When a freestanding Hf0.5Zr0.5O2 membrane with (010) faces and 6 cation layers, derived from the polar oIII polymorph (Pca2_1) (polar axis c, Hf and Zr in alternate planes, with 2 × (O replaced by 2 F) on each face per 27 Å² cell) is calculated with HSE06 on r²SCAN+rVV10 geometries (remark: not checked against measurements; it may have no barrier to the lower form; only metastable), the E_surf (mean of both faces, relative to the crystal and free HF and H2O at 0 K) is -1.07 J/m², the E − E_ref (ref.: bulk monoclinic P21/c with isolated HF and H2O at 0 K) is -229.0 meV per cation, the substitution energy per O replaced with 2 F, relative to the clean slab, with HF as reactant and H2O as by-product (negative if exothermic) is -2.402 eV, the vacuum-level difference ΔE_vac between the two sides (absolute value) is 0.01 eV and the ionization energy shift with respect to the bare film (referenced to the bulk band edge, average of both faces) is 0.06 eV.

We ran PBEsol on r²SCAN+rVV10 geometries on a free-standing (110) film of 6 cation layers cut from tetragonal (P42/nmc) ZrO2 (indexed on a 3.6 × 3.6 × 5.2 Å cell, 1×2 cell, bare, held to its symmetry) (remark: not checked against measurements; keeps its phase only while its symmetry is held) and found that its E_surf (mean of both faces) is 1.69 J/m², its ΔE_tot w.r.t. the bulk P21/c phase is 542.3 meV per cation and its vacuum-level difference ΔE_vac between the two sides (absolute value) is 0.00 eV.

When a free-standing (111) film of 3 cation layers cut from monoclinic (P21/c) HfO2 (bare) is calculated with r²SCAN on r²SCAN+rVV10 geometries (remark: not checked against measurements), the E_surf (mean of both faces) is 1.47 J/m², the ΔE_tot w.r.t. the bulk P21/c phase is 742.3 meV per cation and the vacuum-level difference ΔE_vac between the two sides (absolute value) is 0.00 eV.